Calculations on the (110) surface of WIr2Ga (space group P4/mmm) (4.0 Å film) with r²SCAN+SOC yield a work function of 4.9 eV.
Calculations on an Ag dopant on a Si site (Ag_{Si}) in FeB-type titanium monosilicide (space group Pnma, orthorhombic) (1 in 16) with DFT (r2SCAN) yield a density of states within about 0.4 eV of the Fermi level of 0.478 states/eV per atom.
Calculations on c-titanium disulphide with DFT (PBEsol) yield a lattice constant a of 9.616 Å.
With DFT (PBEsol), we obtain for the (010) face of Al₃In₂Sb₅ (space group Imm2, orthorhombic) (11.1 Å film) a surface energy of 0.5 J/m2.
Calculations on a neutral missing O atom (v_{O}) (site 3 of 8) in Nb₂AlScO₈ (space group Cm, monoclinic) (36-atom cell, from the pure elements) with optB88-vdW (remark: doubtful: it includes the strain energy of another functional's geometry) yield a formation energy of 6.3 eV.
Calculations on a film, in (100) orientation, of CuPd₂Zr (about 8 Å thick ({110} on the underlying tetragonal axes), with Au for the outermost Cu) with DFT (LDA) yield a density of states within about 0.2 eV of the Fermi level of 0.839 states/eV per atom.
With optB88-vdW, we obtain for Al₂Nb₃C (space group P4₁32, cubic) (remark: doubtful: it includes the strain energy of another functional's geometry) a formation energy of -0.5 eV/atom.
Calculations on Hf substituting for Zr (site 1 of 3) in Zr5P2Se4 (space group C2/m) (1 in 15) with r²SCAN+D3(BJ) yield a substitution energy of 0.6 eV.
Calculations on a (110) film of Ir2ZnAl (about 13 Å thick, with Co for the outermost Ir) with HISS (remark: doubtful) yield a density of states within about 0.2 eV of the Fermi level of 0.247 states/eV per atom.
With DFT (PBEsol), we obtain for Mo2RhNi (space group P4/mmm) a volume of 14 Å³/atom.
Calculations on a Si dopant on a Ge site (Si_{Ge}) in Cr₃Ge (space group Pm3̄n, cubic) (1 in 8) with rSCAN yield a density of states within about 0.4 eV of the Fermi level of 0.721 states/eV per atom.
Calculations on the (100) face of GaAuSe₂ (space group Pna2₁, orthorhombic) (10.1 Å film) with hybrid DFT (HSE06) yield a calculated band gap of 1.4 eV.
Calculations on the (010) face of NbCuK₂Se₄ (space group Fddd, orthorhombic) (6.7 Å film) with DFT (r2SCAN) yield an ionization energy of 4.6 eV.
With DFT (r2SCAN), we obtain for Sn₃TaS₆Se₂ (space group Pm, monoclinic) a density of states within about 0.4 eV of the Fermi level of 0.167 states/eV per atom.
With r²SCAN+SOC, we obtain for ZnAg₅P (space group P4/mmm, tetragonal) a volume of 17 Å³/atom.
With DFT (PBEsol), we obtain for a neutral missing P atom (v_{P}) in Al₄PAsSb₂ (space group P3m1, trigonal) (32-atom cell) (remark: doubtful) a net spin moment of the cell of 0.333 μB and a largest spin moment on one atom of 0.017 μB.
With hybrid DFT (HSE06), we obtain for ErNa₃Cl₆ (space group P2₁/c, monoclinic) a largest spin moment on one atom of 2.959 μB.
Calculations on Cu3Ag3Sn2Sb2 (space group Pm) with hybrid DFT (HSE06) yield a calculated band gap of 0.0 eV.
Calculations on the (100) face of AlGaAsSb (space group Pmm2, orthorhombic) (6.3 Å film) with DFT (PBEsol) yield a surface energy of 0.7 J/m2.
With DFT (PBEsol), we obtain for Sc4GeO8 (space group C2/m) a volume of 12 Å³/atom.
With hybrid DFT (HSE06), we obtain for a Tl dopant on a Si site (Tl_{Si}) in hexagonal tungsten silicide (1 in 18) (remark: doubtful: it includes the strain energy of another functional's geometry) a substitution energy of 3.8 eV.
Calculations on Al₃Fe₃Mn₂ (space group Immm, orthorhombic) with hybrid DFT (HSE06) yield a density of states within about 0.4 eV of the Fermi level of 0.354 states/eV per atom.
With DFT (LDA), we obtain for Al₂MoTi₂ (space group P1̄, triclinic) a calculated band gap of 0.0 eV.
Calculations on a Co dopant on a Cu site (Co_{Cu}) in 3R-copper aluminum dioxide (1 in 16) with DFT (r2SCAN) yield a net spin moment of the cell of 2 μB and a largest spin moment on one atom of 1.887 μB.
Calculations on a Te dopant on a Ca site (Te_{Ca}) in dicalcium cuprate (Ca₂CuO₃) (space group Immm, orthorhombic) (1 in 10) with r²SCAN+SOC (remark: doubtful: it includes the strain energy of another functional's geometry) yield a substitution energy of 6.5 eV.
Calculations on the (111) face of dicesium cerium hexachloride (Cs₂CeCl₆) (space group Fm3̄m, cubic) (6.1 Å film) with DFT (r2SCAN) yield an electron affinity of 5.3 eV.
Calculations on a neutral Te vacancy (site 4 of 6) in CsSiTe3 (space group Cc) (40-atom cell, from the pure elements) with hybrid DFT (HSE06) (remark: doubtful: it includes the strain energy of another functional's geometry) yield a formation energy of 1.4 eV.
Calculations on the (110) face of Al₃AgMn₂ (space group P4/mmm, tetragonal) (7.8 Å film) with hybrid DFT (HSE06) yield a calculated band gap of 0.0 eV.
With DFT (r2SCAN), we obtain for ZnNaKSe₂ (space group C2/c, monoclinic) a formation energy of -1.1 eV/atom.
With PET-OMAD-S (machine-learned potential), we obtain for the (11-20) surface of Nb4InC2Se (space group P-6m2) (8.1 Å film) a surface energy of 2.1 J/m2.
Calculations on a Re dopant on a Cu site (Re_{Cu}) in chalcopyrite copper aluminium ditelluride (1 in 10) with DFT (r2SCAN) yield a net spin moment of the cell of 2 μB and a largest spin moment on one atom of 1.102 μB.
Calculations on the (001) surface of Pt7Ag5 (space group C2/m) (6.9 Å film) with DFT (PBEsol) yield a density of states within about 0.2 eV of the Fermi level of 0.773 states/eV per atom.